Q: What does r²SCAN give for monoclinic yttrium calcium oxyborate (Cm, No. 8) (remark: signs depend on the cell's orientation)?
A: The r62 (electronic contribution) is -0.76 pm/V, the r33 (electronic contribution) is 0.30 pm/V, the r21 (electronic contribution) is -0.77 pm/V, the r31 (electronic contribution) is 0.41 pm/V, the r42 (electronic contribution) is -0.49 pm/V and the r11 (electronic contribution) is 0.25 pm/V.